Simulation summary

bare Cu(111), (2,4-dimethylpentadienyl)(ethylcyclopentadienyl)ruthenium adsorbed on a full inhibitor layer of acetic acid (bound by AcOH → C2H3O2* + ½ H2; 6.7 per nm²), 1.48 nm² cell | optB88-vdW//r2SCAN+rVV10 (remark: not checked against measurements) | molecular adsorption energy (negative if bound) -0.58 eV